Computed values

We ran GGA-PBEsol on Mg2Y2Pd8Sn3Pb (Cm) and found that its calculated bandgap is 0.00 eV.
When Pt3Ni2Au (P4/mmm) is calculated with PBEsol+SOC, the DOS near E_F (about ±0.2 eV) is 1.364 states/eV per atom, the maximum spin magnetic moment on a single atom is 0.536 Bohr magnetons and the maximum absolute m_orb over all atomic sites is 0.087 Bohr magnetons.
When a neutral Ga vacancy (site 3 of 3) in ZrCu6Ga6 (C2/m) (26-atom cell) is calculated with r²SCAN, the DOS near E_F (about ±0.4 eV) is 0.293 states/eV per atom.
We ran r²SCAN+D3(BJ) on WMo2S6 (Cm) and found that its hole effective mass (harmonic mean over directions) is 0.788 m0.
We ran GGA-PBEsol on the point defect Ru_Al in tialite (aluminum titanate) (1 out of 12) and found that its substitution energy is 6.76 eV.
When NaAg2Bi3ZrS8 (No. 12) is calculated with HSE06, the heat of formation is -0.69 eV per atom.
When the (110) MnAlSi surface (No. 107) (film thickness 10.6 Å) is calculated with GGA-PBEsol, the magnetic moment is 0.26 Bohr magnetons per atom.
When MgSc2InN (No. 123) is calculated with HSE06, the DOS near E_F (about ±0.4 eV) is 0.129 states/eV per atom.
We ran HSE03 on the (001) Hf2TaGe6 surface (No. 21) (film thickness 20.7 Å) and found that its calculated bandgap is 0.00 eV.
We ran r²SCAN on Sn2Ge4SeTe5 (No. 6) and found that its a-axis length is 4.533 Å, its b-axis lattice constant is 4.209 Å and its unit cell dimension c is 18.69 Å.
We ran SOGGA on Sc2MnC2 (No. 12) and found that its calculated bandgap is 0.00 eV.
When the (001) MgHfSb surface (No. 129) (film thickness 22.0 Å) is calculated with r²SCAN+SOC, the work function is 3.81 eV.
When the point defect Ti_Zr in K2PbZrTe4 (No. 10) (1 out of 4) is calculated with PET-MAD-S 1.6 (machine-learned potential), the substitution energy is 1.17 eV.
We ran MACE-MPA-0 (machine-learned potential) on the point defect V_Mo (q = 0) in W5Mo3 (No. 155) (tungsten-rich, 32 atoms/cell) and found that its defect formation energy is 3.67 eV.
When Y2InP (No. 166) is calculated with GGA-PBEsol, the single-crystal elastic constant C13 is 45.78 GPa, the single-crystal elastic constant C33 is 93.43 GPa, the single-crystal elastic constant C44 is 42.90 GPa, the Poisson's ratio ν_H in the Hill approximation is 0.295, the longitudinal wave speed c_L in a polycrystal is 4.438 km/s and the transverse sound velocity v_t of the polycrystalline aggregate is 2.394 km/s.
When BaSn2O3 (Cmcm) is calculated with r²SCAN, the volume per atom is 20.8 Å³ per atom.